Task: estimate the LDA result for a (001)-oriented surface of C2/c FeSiO$_3$ clinopyroxene (7.5 Å thick film).
Answer: magnetic moment 0.80 μB/atom

Task: estimate the GGA-PBE result for Zn$_2$SnGeO$_6$ (R3).
Answer: calculated band gap 1.65 eV